First-principles data

| compound | space group | system | functional | remark | result | experiment |
|---|---|---|---|---|---|---|
| NaLaTe2 | R-3m | - | PBEsol | - | mean electron mass 0.47 m_e | - |
| Na₃TeF | Pm3̄m | under biaxial strain of -2.4% in the (001) plane | HSE06 | - | volume 19.9 Å³/atom | - |
| ordered MgAl₁.₅In₁.₅ | C222 | - | r²SCAN | - | density of states within about 0.4 eV of the Fermi level 0.371 states/eV per atom; highest zone-centre vibration of the computed cell 243.8 cm⁻¹; energy of mixing from MgIn3 and MgAl3 in the I4/mmm structure 77.76 meV/atom | - |
| K₂Na₂HgAs₂ | R3̄m | - | LDA | without LO-TO splitting | top optical phonon 261 cm-1 | - |
| CsRbO | F4̄3m | - | MS2 | - | energy of formation -0.91 eV/atom | - |
| MnNbAl | P63/mmc | on the lattice of TiNbAl | HSEsol | - | spin polarisation near the Fermi level 11.31 %; largest spin moment on one atom 3.937 μB | - |
| Fr₂Li₃I₄Br | C2/m | - | r²SCAN | - | static permittivity 10.1 | - |
| Ag₄LiI₅ | R3̄m | - | HSE06 | - | theoretical smallest direct gap 2.351 eV | - |
| ordered Mg₀.₅Zn₀.₅Te | P4̄m2 | under biaxial strain of +0.5% in the (100) plane | r²SCAN | - | theoretical band gap 2.05 eV | - |
| SbGa₃Se₄TeS | Cm | - | AK13 | - | theoretical band gap 1.40 eV | - |
| Ag₂SnPbBr₆ | Cm | - | r²SCAN | - | volume 36.9 Å³/atom | - |
| Ga₇NP₆ | I4̄m2 | - | GW (G0W0 from PBEsol) | - | theoretical band gap 1.51 eV | - |
| CoNiHg2 | P4/mmm | - | PBEsol+DMFT | - | largest lasting moment of a d shell in the paramagnet 0.958 μB; largest instantaneous moment of a d shell 1.584 μB; mass enhancement of the quasiparticles 2.685 | - |
| TaVWRu | P4mm | -1.5% uniaxial strain parallel to [110] | PET-MAD-S 1.6 (machine-learned potential) | - | volume 15.1 Å³/atom | - |
| NaSbSe₂ | R3̄m | under biaxial strain of +0.75% in the (112̄0) plane | r²SCAN | - | lowest optical phonon at the zone centre (negative if imaginary) 40.73 cm⁻¹ | - |
| MnWF₆ | R3̄ | - | PBEsol | - | net moment 0.38 μB/atom | - |
| Ti₄Cr | I4/m | under biaxial strain of +3% in the (001) plane | HSE12s | - | density of states within about 0.2 eV of the Fermi level 0.697 states/eV per atom; energy relative to the unstrained cell 23.62 meV/atom; mean in-plane stress, positive in tension 7.608 GPa | - |
| Y4Ga2N | I4/mmm | - | PET-MAD-S 1.6 (machine-learned potential) | - | energy of formation -1.00 eV/atom | - |
| MgGa₂Se₂Te₂ | C2 | under biaxial strain of -1% in the (100) plane | HSE06 | - | theoretical smallest direct gap 2.373 eV | - |
| LaScCu2 | Fm-3m | - | r²SCAN | - | density 6.193 g/cm³; mean distance to the nearest neighbour 3.003 Å; lattice constant a 6.935 Å; mean distance from the Cu site to its 8 nearest neighbours 3.003 Å | - |
| Ag₃Al₂GaS₆ | P31m | - | HSE06 | - | theoretical band gap 2.45 eV | - |
| Co₄HfNbSi₄ | Cmmm | +1.6% uniaxial strain parallel to [100] | r²SCAN | without LO-TO splitting | top optical phonon 545 cm-1 | - |
| CoNi₂ | I4/mmm | under biaxial strain of +1% in the (001) plane | r²SCAN | - | net moment 1.09 μB/atom | - |
| ordered Sr₀.₅Ca₀.₅F₂ | Cmmm | - | r²SCAN | - | static permittivity 6.7 | - |
| ordered Hg₀.₅Zn₀.₅S | Pmc2₁ | - | SCAN0 | - | theoretical band gap 2.44 eV | - |
| C54 TiSi2 | Fddd | -1.6% biaxial strain in the (100) plane | PBEsol | - | phonon-limited resistivity at 300 K 9.8 μΩ cm | unstrained TiSi2 (C54, Fddd): resistivity = 15 μΩ cm (approximate) |
| CdGaAsO | R3m | - | LDA | doubtful: it includes the strain energy of another functional's geometry | energy of formation -0.80 eV/atom | - |
| RbO₃Br | R3m | - | LDA | - | theoretical band gap 3.19 eV | - |
| TiV₂N | P4/nmm | - | PBEsol | - | lowest optical phonon at the zone centre (negative if imaginary) 118.8 cm⁻¹ | - |
| HfZr₂Rh | P4/mmm | - | PBEsol | - | volume 19.4 Å³/atom | - |
| Ge₂P₃N | P2₁ | - | r²SCAN | doubtful: the cell and its end members may not have kept one structure | energy of mixing from GeN2 and GeP2 in the Pa-3 structure 83.13 meV/atom | - |
| ordered In₀.₅Ga₀.₅S₀.₅Se₀.₅ | P3m1 | under biaxial strain of -0.75% in the (0001) plane | HSE06+D3(BJ) | - | theoretical smallest direct gap 1.570 eV | - |